First-principles data

Formula, Symmetry, Method, Result
W₂MoSi₆, No. 21, DFT (r2SCAN), shear modulus (Hill average) 165.3 GPa; Young's modulus (Hill average) 400.9 GPa; Poisson's ratio (Hill average) 0.212; longitudinal speed of sound in a polycrystal 7.197 km/s; transverse speed of sound in a polycrystal 4.349 km/s; elastic Debye temperature 603.5 K
ordered Al₀.₈Ga₀.₂P₀.₈As₀.₂, No. 44, GFN1-xTB (tight binding), shear modulus (Hill average) 36.18 GPa; Young's modulus (Hill average) 92.35 GPa; Poisson's ratio (Hill average) 0.276; Vickers hardness (empirical estimate) 5.463 GPa; longitudinal speed of sound in a polycrystal 6.364 km/s; transverse speed of sound in a polycrystal 3.538 km/s